First-principles data

r2SCAN + a Boltzmann size-effect model gives Co2ZrSi2 (space group I4/mmm) (grain-boundary-free, perfectly rough surfaces (p = 0), orientationally averaged) (remark: not checked against measurements; its bulk resistivity comes from a calculation that missed its lab check) a square-wire resistivity at 295 K and 5 nm linewidth of 42.7 μΩ cm, a square-wire resistivity at 295 K and 10 nm linewidth of 28.2 μΩ cm, a square-wire resistivity at 295 K and 20 nm linewidth of 20.9 μΩ cm and a square-wire resistivity at 295 K and 50 nm linewidth of 16.5 μΩ cm.

r²SCAN gives interstitial O in amorphous In-Ga-Zn oxide (In:Ga:Zn = 3:1:2) (charge -2, as an oxide ion, with O bonded to Zn at 1.93 Å, In at 2.15 Å, In at 2.15 Å, In at 2.16 Å) (remark: a learned potential made the glass) a harmonic wavenumber of the highest localised defect vibration (host immobilised) of 586 1/cm and a Bader charge of that O of -1.28 e.

PBEsol ΔSCF on r2SCAN+rVV10 geometries predicts that a C atom (in C2HF3O2; bonded to 3 F and C) of reacted CF3COOH (inserted into a surface Si-Si bond) on Si(100)-(2×1), with one OH and one H on each dimer, and every OH on the same side of the row (coverage 0.85 per nm²) (remark: other products may be lower; less sure, as electrons probably drifted into a level that the hole pulls down) has a C 1s core-electron binding energy (CEBE) from the adsorbate-free substrate's vacuum level on a scale anchored to one measured line of 296.42 eV.

HISS gives O-vacancy defect near the interface of an amorphous HfO2 film on amorphous SiO2 (5.4 Å into the amorphous SiO2 from interface 1, total charge 0, reaction: Si-Si + H2 → Si-H + H-Si) (remark: one path at one site in one model; not checked against measurements) a ΔEIS vs. neutral site + H2(g) of -0.02 eV and an apparent reaction barrier measured from the isolated neutral site and gaseous H2 of 3.49 eV.

r2SCAN-D4//ωB97X-D3(BJ) predicts that the gas-phase dissociation SiMe(OH) → Si(OH) + CH3 (remark: not checked against measurements) has a bond dissociation energy (BDE) at 0 K of 2.93 eV.

r2SCAN+rVV10 predicts that the reaction SiMe3(NMe2) → SiC5H15N(H)* (in which the surface's O-H bond parts, with what it took from the surface in brackets; SiMe3(NMe2) = (dimethylamino)trimethylsilane) on hydroxylated rutile SnO2(110), with 4.7 terminal OH and 4.7 bridging OH per nm² (simulation cell cross-section 1.29 nm²) (remark: not checked against measurements; sensitive to the slab's thickness) has a ΔE, separated reactants → adsorbed products of -1.00 eV.

HSE06 ΔSCF on r2SCAN+rVV10 geometries gives a C atom (in C2H4O; bonded to H, O and C, and to N of the surface) of reacted MeCHO (turned into C2H6NO (with NH2 from the slab, on Si)) on amorphous Si2N2O with 1.7 NH2, 3.4 OH and 3.4 NH per nm² (coverage 0.85 per nm²) (remark: its lab check passed, but had no case like this; one small patch, and a learned potential made the glass; the surface is metastable, as it has a lower form; other products may be lower) a C 1s core-electron binding energy (CEBE) from the adsorbate-free substrate's vacuum level on a scale anchored to one measured line of 292.61 eV.

r²SCAN predicts that He_i migration in Rh (space group Fm-3m) (highest saddle point along the three-dimensional migration path, He with 4 Rh in its first coordination shell) has a He Bader charge of -0.10 e and a He Bader volume of 3.2 Å³.

transition-state theory on rev-vdW-DF2//r2SCAN+rVV10 gives HfCl4 adsorbed on a full inhibitor layer of butanethiol (bound by BuSH → C4H9S* + H*; 5.1 per nm²) on bare C54-TiSi2(001) (1.57 nm² cell, gas at 10 Pa) (remark: not checked against measurements; the slab has a lower form; with estimated vibrations) a lg θeq for molecular adsorption at 250 °C, with no reactions considered of -10.0.

PBE0-D3(BJ)//ωB97X-D3(BJ) predicts that the gas-phase ligand exchange AlH(CH3)2 + SiH2Cl2 → AlH(CH3)Cl + SiH2ClCH3 (remark: not checked against measurements) has an activation enthalpy at 298 K relative to the separated reactants on the singlet surface of 51.1 kJ/mol.

scalar-relativistic PBE0 gives the Fe + Sn system (two neutral atoms in free space) (lowest electronic state found, relative to the separated-atom limit) (remark: not checked against measurements) an interaction energy at a separation of 0.7 Å of 616.7 eV, an interaction energy at a separation of 0.8 Å of 377.8 eV, an interaction energy at a separation of 0.9 Å of 241.8 eV, an interaction energy at a separation of 1 Å of 157.5 eV, an interaction energy at a separation of 1.1 Å of 102.0 eV and an interaction energy at a separation of 1.2 Å of 66.12 eV.

PBE0-D3(BJ)//ωB97X-D3(BJ) gives the unimolecular decomposition of SO2Cl(g) to SO2(g) and Cl(g) (remark: not checked against measurements) a bond dissociation energy (BDE) at 0 K of 0.75 eV.